| Formula | Symmetry | Method | Remark | Alloy formation enthalpy from the I-42d parent compounds PbGe3 and SiGe3 [meV atom⁻¹] |
|---|---|---|---|---|
| PbSiGe6 | I-4, tetragonal | rMS-RPBEl | doubtful: it includes the strain energy of another functional's geometry | 27.48 |